Formula & Symmetry & Method & Density [g/cc] \\
\hline
Mg5InGa4 & P4/mmm & r²SCAN & 4.39 \\